First-principles data

compound  space group  case  theory  remark  result
ZrTe  P-6m2  -  r2SCAN+rVV10  -  magnetic moment per atom 0.00 μB/atom
tetragonal Sc2RuCu  P4/mmm  -  DFT-r2SCAN  -  calculated density 6.32 g/cm^3; energy above the convex hull of competing phases -15 meV/atom; cohesive energy of the solid 5.04 eV/atom; electronic density of states at the Fermi level N(E_F) 0.60 per eV per atom
tetragonal ScTi2N3  I4/mmm  (001) facet  DFT-r2SCAN  -  surface formation energy 1.40 J m-2
trigonal Ti6Ga2C  P-3m1  -  DFT-r2SCAN  -  hyperbolic bandwidth 0.00 eV; chroma 4; color coordinate L* 75; a* 3; CIELAB b* 3; lowest principal plasma energy 1.60 eV
orthorhombic MgAl2GeN4  Pmn21  temperature: 300  Boltzmann equation in PET-MAD, on a structure that the potential relaxed and DFT didn't  -  κ_C/(κ_P + κ_C) at room temperature (phonon BTE, ML potential) 0.00 %; τ_4ph⁻¹/τ_tot⁻¹ for heat-carrying phonons at room temperature (machine-learned potential, Boltzmann equation) 2.0 %; phonon MFP at 50% of cumulative κ_L at room temperature from the Boltzmann transport equation with an MLIP 324.9 nm; lattice thermal conductivity κ_a at room temperature (Boltzmann transport, ML potential) 87.65 W/m-K; κ_ph,b (300 K, MLIP + BTE) 83.90 W/m-K; κ_L along c at room temperature (MLIP-BTE) 85.51 W/m-K
tetragonal Ag2HgGeTe4  I-42m  -  DFT-HSE06  without spin-orbit coupling  calculated VBM–CBM gap 0.23 eV
triclinic Cr8O21  P-1  -  DFT-r2SCAN  -  lowest Γ-point optical vibrational wavenumber -25 cm-1
cubic Ti3Sn  Pm-3n  (210) facet  DFT-r2SCAN  -  surface formation energy 1.74 J m-2
full-Heusler Co2VSn  -  -  r2SCAN+DMFT at 600 K with a fixed double counting  -  light transmittance τ_v (metal film, thickness 10 nm, DMFT) 24 %; band gap in the paramagnetic state (DMFT optics) 0.0 eV; ratio of DMFT to DFT optical spectral weight up to 0.5 eV 77 %; α(5000 nm) from DMFT 22.1 per μm; DMFT-calculated reflectivity R at λ = 5000 nm 81 %; α_sol (flat surface, DMFT) 40.6 %
orthorhombic Hf3GeC  Cmcm  -  Ziman's formula (on r2SCAN's electron-phonon coupling, with PBEsol's spin-orbit correction)  -  temperature coefficient of the phonon-limited resistivity at room temperature (r2SCAN, with any spin-orbit correction) 0.379 % per K
barium tetragermanate-type BaSi4O9  P321  -  DD-r2SCANH with spin-orbit coupling  -  calculated VBM–CBM gap 8.40 eV
tetragonal Ga4GeSb2Se  I-42m  -  r2SCANh  -  formation energy per atom -0.29 eV/atom
stannite CuZn2InS4  I-42m  -  DFT-HSE06  -  calculated VBM–CBM gap 2.05 eV
ν-DyBO3  P-1  -  r2SCAN0  4f moments left out  magnetic moment per atom 0.00 μB/atom
wurtzite-derived Zn3WN4  -  -  DFT-r2SCAN  -  highest principal lattice thermal conductivity (LTC) at room temperature from an r2SCAN phonon BTE calculation 41.21 W/m-K
monoclinic Na2Au2Sn  C2/c  temperature: 300  PET-MAD, anharmonic (SCPH), static frequency at 300 K, on a structure that the potential relaxed and DFT didn't  -  lowest static optical phonon frequency at Γ (SCPH, ML potential, 300 K) 39 cm-1
alpha-Sr2V2O7  P-1  -  DFT-r2SCAN  -  magnetic moment per atom 0.00 μB/atom
triclinic Ca3Fe2Re2O12  P1  -  DFT-r2SCAN  without scattering by electrons or spins  phononic thermal conductivity κ_ph parallel to the crystallographic a axis at room temperature from the BTE at the r2SCAN level 3.18 W/m-K; b-axis κ_l at room temperature obtained by solving the BTE with the r²SCAN functional 2.99 W/m-K; κ_L,c(300 K) from DFT (r2SCAN) + phonon BTE 3.31 W/m-K; directionally averaged lattice thermal conductivity κ_l at room temperature for a monoisotopic composition (Peierls–Boltzmann equation, r2SCAN) 3.17 W/m-K; highest principal lattice thermal conductivity (LTC) at room temperature from an r2SCAN phonon BTE calculation 3.34 W/m-K
triclinic SrP8  P-1  (101) facet  DFT-r2SCAN  -  E_vac − E_F 3.95 eV
rhombohedral Zr2Nb2C3  R-3m  -  r2SCAN+rVV10  -  V/N 13.5 Å³ per atom
rhombohedral TbAlH6  R-3m  -  DFT-HSE06  4f levels left out  calculated VBM–CBM gap 3.07 eV
triclinic NiNb2Te2O10  P-1  -  r2SCAN+DMFT at 600 K with no U on the anions, paramagnetic, at long wavelengths  -  long-wavelength refractive index from DMFT 2.32
trigonal MgSb4Te7  P-3m1  -  HSE06+D3  -  formation energy per atom -0.27 eV/atom
A-site-ordered perovskite NdCu3Fe4O12  -  -  Meep, on r2SCAN+U with the gap of HSE06  -  193 nm extinction ratio as a wire-grid polarizer 4.5 dB; 193 nm transmittance as a wire-grid polarizer 18 %